DFT results

step in which adsorbed CH3CHO and adsorbed O react to give adsorbed CH3CO and adsorbed OH on W(110) by harmonic transition-state theory on r2SCAN+rVV10//rev-vdW-DF2 (remark: the same calculation in rev-vdW-DF2 missed its lab check on barriers) → log10 of the forward rate coefficient in s⁻¹ per surface site at 200 °C, for unit coverages of the reactants -3.2, log10 of the forward rate coefficient in s⁻¹ per surface site at 300 °C, for unit coverages of the reactants -0.3, log10 of the forward rate coefficient in s⁻¹ per surface site at 400 °C, for unit coverages of the reactants 1.7, log10 of the reverse rate coefficient in s⁻¹ per surface site at 300 °C, for unit coverages of the reacting species 4.9